Calculations on an isolated Ca⁰–Br⁰ atom pair (lowest electronic state found, head-on collision, by centre-of-mass energy) with scalar-relativistic MP2 (remark: not checked against measurements) yield a turning-point distance for a collision energy of 1 eV of 1.907 angstrom, a turning-point distance for a collision energy of 3 eV of 1.825 angstrom, a turning-point distance for a collision energy of 10 eV of 1.640 angstrom, a turning-point distance for a collision energy of 30 eV of 1.386 angstrom, a turning-point distance for a collision energy of 100 eV of 1.062 angstrom and a turning-point distance for a collision energy of 300 eV of 0.793 angstrom.